We ran PBEsol on Pb3FeNb2O9 (P-3m1) (on the lattice of Ba3FeNb2O9) (remark: without LO-TO splitting) and found that its highest optical phonon frequency at Γ is 725 cm-1.
When Be2ZnSe3 (Cc) is calculated with r2SCAN (remark: without LO-TO splitting), the highest optical phonon frequency at Γ is 524 cm-1.
We ran LDA on Li2SrSnSe4 (I-42m) and found that its volume is 23.9 A^3/atom.
When YSc4GaN6 (Pmmm) is calculated with HSE06, the volume is 11.6 A^3/atom.